At the r2SCAN with spin–orbit coupling level, Ni14RuCu intermetallic (space group Amm2) shows an orbital moment of Ru for a-axis magnetisation of 0.050 μ_B and an orbital magnetic moment of ruthenium with spins along the b axis of 0.040 μ_B.
At the r2SCAN with spin–orbit coupling level, V2Ni3Si (vanadium nickel silicide) (space group P63/mmc) shows a V orbital moment for magnetization along the c axis of -0.001 μ_B and a Ni orbital moment for magnetization along the c axis of 0.020 μ_B.
According to r2SCAN with spin–orbit coupling, VCr2Si6 (vanadium chromium silicide) (space group C222) has an orbital magnetic moment of chromium with spins along the b axis of 0.008 μ_B.
According to r2SCAN with spin–orbit coupling, MnRh5Pt2 intermetallic (space group I4/mmm) has an orbital moment of Mn with magnetisation in the [0 1 −0.17] direction of 0.019 μ_B and an orbital moment of Mn for a-axis magnetisation of 0.022 μ_B.
At the r2SCAN with spin–orbit coupling level, RbLiMnTe2 (space group I-4m2) shows a Mn orbital moment for magnetization along the c axis of 0.036 μ_B and a Mn orbital moment for magnetization along [1 −1 0] of 0.030 μ_B.
According to r2SCAN with spin–orbit coupling, CaMnRuAs2 (calcium manganese ruthenium arsenide) (space group I-4m2) has an orbital moment of Mn with magnetisation in the [−0.06 0 1] direction of 0.028 μ_B, an orbital moment of Ru with magnetisation in the [−0.06 0 1] direction of 0.003 μ_B, an orbital moment of As with magnetisation in the [−0.06 0 1] direction of 0.004 μ_B, an orbital magnetic moment of manganese with spins along the b axis of 0.022 μ_B and an orbital magnetic moment of arsenic with spins along the b axis of 0.003 μ_B.
According to r2SCAN with spin–orbit coupling, Mo3Mn intermetallic (space group Cmmm) has a Mn orbital moment for magnetization along the c axis of 0.006 μ_B and an orbital moment of Mn for a-axis magnetisation of 0.012 μ_B.
At the r2SCAN with spin–orbit coupling level, La2Fe2Al (space group P4/mbm) shows a La orbital moment for magnetization along the c axis of -0.012 μ_B, a Fe orbital moment for magnetization along the c axis of 0.043 μ_B, an Al orbital moment for magnetization along the c axis of -0.006 μ_B, an orbital moment of La for a-axis magnetisation of -0.013 μ_B, an orbital moment of Fe for a-axis magnetisation of 0.046 μ_B and an orbital moment of Al for a-axis magnetisation of -0.002 μ_B.
According to r2SCAN with spin–orbit coupling, CrNi9Al2 intermetallic (space group P4/mmm) has a Cr orbital moment for magnetization along the c axis of 0.002 μ_B and an orbital moment of Cr for a-axis magnetisation of -0.003 μ_B.
According to r2SCAN with spin–orbit coupling, NiPdPtIn intermetallic (space group F-43m) has a Ni orbital moment for magnetization along [1 −1 1] of 0.069 μ_B.
According to r2SCAN with spin–orbit coupling, V3MnRu4 (space group R-3m) has a Mn orbital moment for magnetization along the c axis of 0.016 μ_B and an orbital moment of Mn for a-axis magnetisation of 0.018 μ_B.
According to r2SCAN with spin–orbit coupling, CrCoP2 (chromium cobalt phosphide) (space group Pmc21) has an orbital moment of Cr for a-axis magnetisation of 0.012 μ_B and an orbital magnetic moment of chromium with spins along the b axis of 0.003 μ_B.
At the r2SCAN with spin–orbit coupling level, FePt8Ga2 intermetallic (space group C2/m) shows an orbital magnetic moment of iron with spins along the b axis of 0.055 μ_B and an orbital moment of Fe with magnetisation in the [0.46 0 1] direction of 0.060 μ_B.
According to r2SCAN with spin–orbit coupling, MnGa2 intermetallic (space group P4/mmm) has a Mn orbital moment for magnetization along the c axis of 0.010 μ_B and an orbital moment of Mn for a-axis magnetisation of 0.014 μ_B.
According to r2SCAN with spin–orbit coupling, ZrNiRhPt intermetallic (space group Pmmm) has an orbital moment of Rh for a-axis magnetisation of 0.007 μ_B.
At the r2SCAN with spin–orbit coupling level, La2CoNi3As4 (lanthanum cobalt nickel arsenide) (space group P-4m2) shows a La orbital moment for magnetization along the c axis of -0.005 μ_B and an orbital moment of La for a-axis magnetisation of -0.006 μ_B.
According to r2SCAN with spin–orbit coupling, TiTaPd6 intermetallic (space group P4/mmm) has an orbital moment of Ti for a-axis magnetisation of 0.006 μ_B.
According to r2SCAN with spin–orbit coupling, MnFe2F8 (space group I-42m) has a Mn orbital moment for magnetization along the c axis of 0.002 μ_B, a Fe orbital moment for magnetization along the c axis of 0.013 μ_B, an orbital moment of Mn for a-axis magnetisation of 0.002 μ_B and an orbital moment of Fe for a-axis magnetisation of 0.014 μ_B.
According to r2SCAN with spin–orbit coupling, TiVSe4 (titanium vanadium selenide) (space group P2/m) has an orbital moment of Ti with magnetisation in the [−0.55 0 1] direction of -0.002 μ_B, an orbital moment of V with magnetisation in the [−0.55 0 1] direction of -0.031 μ_B, an orbital moment of Ti with magnetisation in the [1 0 0.54] direction of 0.002 μ_B and an orbital moment of V with magnetisation in the [1 0 0.54] direction of -0.021 μ_B.
According to r2SCAN with spin–orbit coupling, Ni6RuPt intermetallic (space group P4/mmm) has a Ru orbital moment for magnetization along the c axis of 0.064 μ_B and an orbital moment of Ru for a-axis magnetisation of 0.064 μ_B.
At the r2SCAN with spin–orbit coupling level, MgMnPt4Ga2 intermetallic (space group C2/m) shows an orbital moment of Mn with magnetisation in the [0.19 0 1] direction of 0.026 μ_B and an orbital moment of Mn with magnetisation in the [1 0 0.03] direction of 0.025 μ_B.
According to r2SCAN with spin–orbit coupling, C2Cr4GeZn (space group P-6m2) has a Ge orbital moment for magnetization along the c axis of 0.004 μ_B and an orbital moment of Ge for a-axis magnetisation of 0.000 μ_B.
According to r2SCAN with spin–orbit coupling, Br5ClCs2Tc (space group I4mm) has a Tc orbital moment for magnetization along the c axis of 0.035 μ_B, a Tc orbital moment for magnetization along [1 −1 0] of 0.016 μ_B and a Cl orbital moment for magnetization along [1 −1 0] of 0.004 μ_B.
According to r2SCAN with spin–orbit coupling, Ti6FeP2 (titanium iron phosphide) (space group P-62m) has a Fe orbital moment for magnetization along [210] of 0.008 μ_B.
According to r2SCAN with spin–orbit coupling, Ti2MnRh3 intermetallic (space group Cmmm) has a Mn orbital moment for magnetization along the c axis of 0.015 μ_B, an orbital magnetic moment of titanium with spins along the b axis of -0.008 μ_B and an orbital magnetic moment of manganese with spins along the b axis of 0.014 μ_B.
According to r2SCAN with spin–orbit coupling, CsCr(SeO4)2 (space group P-3) has an orbital moment of Cr with magnetisation in the [−0.05 0.05 1] direction of -0.029 μ_B and an orbital moment of Cr with magnetisation in the [1 0.03 0.02] direction of -0.027 μ_B.
According to r2SCAN with spin–orbit coupling, Mn3GaC (manganese gallium carbide) (space group Pm-3m) has a Mn orbital moment for magnetization along the c axis of 0.007 μ_B, a Ga orbital moment for magnetization along the c axis of -0.002 μ_B, an orbital moment of Mn for a-axis magnetisation of 0.009 μ_B and an orbital moment of Ga for a-axis magnetisation of -0.001 μ_B.
According to r2SCAN with spin–orbit coupling, Mn2Pd9Al (space group P4/mmm) has a Mn orbital moment for magnetization along the c axis of 0.012 μ_B and an orbital moment of Mn for a-axis magnetisation of 0.013 μ_B.
At the r2SCAN with spin–orbit coupling level, Fr2MnCl5 (francium manganese chloride) (space group I4mm) shows a Mn orbital moment for magnetization along the c axis of -0.007 μ_B and an orbital moment of Mn for a-axis magnetisation of 0.007 μ_B.
At the r2SCAN with spin–orbit coupling level, Cu2FeGaO4 (copper iron gallium oxide) (space group P-3m1) shows an orbital moment of Fe with magnetisation in the [−0.13 −0.25 1] direction of 0.024 μ_B and an orbital moment of Fe for a-axis magnetisation of 0.017 μ_B.
According to r2SCAN with spin–orbit coupling, Cr2Ni5Ir intermetallic (space group Pbam) has an orbital magnetic moment of chromium with spins along the b axis of 0.005 μ_B, an orbital magnetic moment of iridium with spins along the b axis of 0.139 μ_B, an orbital moment of Cr for a-axis magnetisation of 0.000 μ_B and an orbital moment of Ir for a-axis magnetisation of 0.140 μ_B.
According to r2SCAN with spin–orbit coupling, Cr2Ni9Sn intermetallic (space group P4/mmm) has a Cr orbital moment for magnetization along the c axis of 0.007 μ_B and an orbital moment of Cr for a-axis magnetisation of 0.005 μ_B.